[ωB97X-D3(BJ)] transition state for gas-phase oxidative addition of SiH2Cl2 to Pt(CH3)2(CO)2 to give Pt(SiH2Cl)(CH3)2Cl(CO)2, on the singlet potential energy surface: Si-Cl distance (breaking bond) = 2.32 Å, Si-Cl Mayer bond order (breaking bond) = 0.76, Pt-Si distance (forming bond) = 2.49 Å, Pt-Si Mayer bond order (forming bond) = 0.52, Pt-Cl distance (forming bond) = 2.55 Å, Pt-Cl Mayer bond order (forming bond) = 0.32